DFT results

hydroxylated monoclinic HfO2(-111), with 2.3 terminal OH and 2.3 bridging OH per nm², surface Hf atom (bonded to 6 O, and to Cl of the adsorbate; 1.7 Å below the adsorbate-free surface's top heavy atom) beside the adsorbed product of the step O-H* + O-HfCl3* → (O)2HfCl2* + HCl (earlier: HfCl4 binds at O-H and loses Cl as HCl), coverage 0.76 per nm² / r²SCAN+rVV10 (remark: the product may have lower forms) / shortest bond length Hf-O 2.01 Å / longest bond length Hf-O 2.23 Å / bond length Hf-Cl (to the adsorbate) 3.11 Å